DFT results

| Crystal | Symmetry | System | Theory | Remark | Result |
|---|---|---|---|---|---|
| Cd$_2$STe | Pmn2$_1$ | at 1 GPa | HSE06 | - | average volume per atom 29 A^3/atom |
| Cd2Zn3S2Se3 | Imm2 | - | r²SCAN | - | a 4.030 Å; unit-cell parameter b 4.049 Å; c lattice constant 28.99 Å; ρ$_{calc}$ 5.068 g cm⁻³; average nearest-neighbor distance 2.463 Å; shortest S–neighbor distance in the first coordination shell 2.368 Å |
| In3GaSe3S | R3m | +4.5% shear strain between [1-100] and [0001] | rev-vdW-DF2 | - | E$_{strain}$ 1.275 meV/atom; shear component of the stress tensor 0.296 GPa |
| AgPd$_2$W | P4/mmm | - | EAM (force field) | - | average volume per atom 16 A^3/atom |
| AsBa$_2$Li$_2$P | P$\bar{6}$m2 | - | PBEsol | - | harmonic average of the effective mass of holes over crystal directions 0.214 m_0; VRH shear modulus G 29.90 GPa; Hill Young's modulus E$_H$ 72.17 GPa; elastic stiffness coefficient c$_{11}$ 84.62 GPa; elastic stiffness coefficient c$_{12}$ 18.46 GPa |
| HfNi$_6$Sc$_3$Zr$_2$ | C2/m | +2% biaxial strain parallel to (001), zero out-of-plane strain | optB88-vdW | - | density of electronic states g(E) within roughly 0.4 eV on either side of the Fermi level 0.904 states/eV per atom |
| La$_6$MoO$_{12}$ | R$\bar{3}$ | at 2 GPa | PBEsol | without LO-TO splitting | highest phonon wavenumber at q = 0 (without LO–TO splitting) 720 cm⁻¹ |
| AgAl$_5$Ti$_4$ | P4/mmm | fixed Ni$_4$AgAl$_5$ cell | HSE06 | - | density of electronic states g(E) within roughly 0.2 eV on either side of the Fermi level 0.440 states/eV per atom |